Crystal & Space group & Case & Functional & Remark & Result \\
\hline
RhTi$_2$ & I4/mmm, No. 139 & vanadium on the titanium site, 1/18 substitution & SevenNet-l3i5 (machine-learned potential) & - & substitution energy 0.5 eV \\
CaSr$_5$ & P-62m, No. 189 & - & HSE & - & calculated band gap 0.0 eV \\
SrPt5 & P6/mmm & - & r²SCAN & - & density of states within about 0.4 eV of the Fermi level 0.645 states/eV per atom \\
(010) Fe$_7$Mn surface & Cmmm, No. 65 & 9.8 Å thin film & GGA-PBEsol & doubtful & surface energy 2.9 J/m² \\
hexagonal GeMn$_3$ & - & beryllium on the germanium site, 1/6 substitution & PET-OMat-S (machine-learned potential) & - & substitution energy 0.4 eV \\
Al$_2$NbRh & P4/mmm, No. 123 & - & LDA & - & density of states within about 0.2 eV of the Fermi level 0.405 states/eV per atom; mean Fermi velocity 4.657 10⁵ m/s \\
BaCuSi & P-6m2, No. 187 & palladium on the copper site, 1/12 substitution & PET-OMat-S (machine-learned potential) & - & substitution energy -0.9 eV \\
Ba2SnBi2 & Immm & - & SevenNet-0 (machine-learned potential) & - & formation energy -0.8 eV per atom \\